First-principles data

According to hybrid DFT (HSE06), cubic TiMo$_2$Ir [F-43m] (keeping the TiMo$_2$Al lattice) has a density of states within about 0.2 eV of the Fermi level of 0.580 states/eV per atom and a mean Fermi velocity of 3.839 10⁵ m/s.